Within r2SCAN, LuRhIn5 in P4/mmm is found to have an ε2^inter(3 eV) of 14 and an ε2^inter(5 eV) of 6.3.